[DD-PBE0] rhombohedral lanthanum aluminium oxide [R-3c, No. 167], -1% uniaxial strain along [11-20]: theoretical minimum direct energy gap = 5.403 eV [observed: unstrained LaAlO3 (perovskite, R-3c): band gap = 5.6 eV]
[HSE06] Cd3STe2 [Cmc21, No. 36], on the lattice of Hg3STe2: theoretical minimum direct energy gap = 1.651 eV
[PET-MAD-S 1.6 (machine-learned potential)] GeSi7C2 [R3m, No. 160], -1% biaxial strain in the (0001) plane: total energy per atom referenced to zero strain = 2.115 meV atom⁻¹, average of the two in-plane principal stresses (tension taken as positive) = -2.068 GPa
[PBEsol] ZrSc2Pt3Pd3In3 [Imm2], +2% biaxial strain in the (100) plane, other dimensions held: lowest Γ-point phonon frequency excluding acoustic modes (imaginary reported as negative) = 23.27 cm⁻¹